HISS+SOC predicts that AsIn4NPSb (Cm) (+1.5% uniaxial strain along [010], other dimensions held) has an E_strained − E_unstrained of 2.203 meV/atom and a longitudinal stress in uniaxial tension (+) or compression (−) of 1.912 GPa.
PET-OMat-S (machine-learned potential) predicts that CCdN2 (R-3m) (+3% biaxial strain in the (11-20) plane) has an E_strained − E_unstrained of 12.78 meV/atom and a mean in-plane normal stress in the tension-positive convention of 4.888 GPa.
r2SCAN meta-GGA predicts that Li2MgGeTe4 (I-4) (+2% biaxial strain in the (001) plane, other dimensions held) has an E_strained − E_unstrained of 4.123 meV/atom and a mean in-plane normal stress in the tension-positive convention of 1.003 GPa.
r2SCAN+D3(BJ) gives BiGeSeTe2 (C2) (+1% biaxial strain in the (001) plane, other dimensions held) an E_strained − E_unstrained of 1.650 meV/atom and a mean in-plane normal stress in the tension-positive convention of 0.805 GPa.
r2SCAN meta-GGA predicts that epsilon-Au3In (+1.5% biaxial strain in the (001) plane) (remark: doubtful) has an E_strained − E_unstrained of 3.252 meV/atom.
PET-MAD-S 1.6 (machine-learned potential) predicts that As2BrClSr4 (P2/m) (-1% biaxial strain in the (100) plane) has an E_strained − E_unstrained of 1.613 meV/atom and a mean in-plane normal stress in the tension-positive convention of -0.763 GPa.
PBEsol+D3(BJ) gives InS3Sb (Cmc2_1) (-1.2% uniaxial strain along [010]) an E_strained − E_unstrained of 0.689 meV/atom and a longitudinal stress in uniaxial tension (+) or compression (−) of -0.791 GPa.
HSE06 hybrid DFT predicts that CuGe3NiO8 (Cm) (-2.25% biaxial strain in the (100) plane) (remark: doubtful: two programs disagree under PBEsol) has an E_strained − E_unstrained of 15.26 meV/atom.
DFT (PBEsol) gives zinc-blende SeZn (F-43m) (+1% biaxial strain in the (110) plane) an E_strained − E_unstrained of 1.511 meV/atom and a mean in-plane normal stress in the tension-positive convention of 1.187 GPa.
TM predicts that yttrium scandium indium nitride (YSc2InN4) (Pmmm) (+0.75% biaxial strain in the (010) plane) has an E_strained − E_unstrained of 1.500 meV/atom and a mean in-plane normal stress in the tension-positive convention of 2.822 GPa.
PET-OMat-S (machine-learned potential) gives LaGe5 (Immm) (+2.25% biaxial strain in the (100) plane) an E_strained − E_unstrained of 7.454 meV/atom and a mean in-plane normal stress in the tension-positive convention of 2.502 GPa.
PET-OMat-S+D3(BJ) (machine-learned potential) predicts that MoSTe (Cm) (-3% uniaxial strain along [010]) has an E_strained − E_unstrained of 9.264 meV/atom and a longitudinal stress in uniaxial tension (+) or compression (−) of -4.895 GPa.